First-principles data

| crystal | case | functional | result |
|---|---|---|---|
| 2nd intermediate in Sn-O cleavage with HF2⁻(aq) as the etching species and the SnF3-OSn(OH)3 cluster standing in for SnO2 | 3 further explicit waters, etchant at 1 mol/L, a path on which the metal first binds the new group; at this point: with the bond whole and a new group other than water on the metal | B3LYP-D4/C-PCM | Sn(central)–O(leaving) bond length 2.082 Å |
| second transition state in the aqueous cleavage of the Sn-O bond of Sn(OH)3-OZn(OH)(H2O)2 (a cluster model of an oxide of In, Ga, Zn or Sn, such as IGZO or ITO) by oxalic acid | 3 further explicit waters, etchant at 1 mol/L, a path on which the metal first binds the new group; at this point: Sn-O forms | B3LYP-D4/C-PCM | Sn(central)–O(leaving) bond length 2.030 Å; unsigned wavenumber of the imaginary mode 71 cm-1; r(Sn–O, forming) 2.873 Å; attack angle relative to the bond to the leaving group 73 ° |